ordered Ti2In0.5Al0.5N [P-6m2] | PBE | density of electronic states g(E) within roughly 0.4 eV on either side of the Fermi level 0.498 states/eV per atom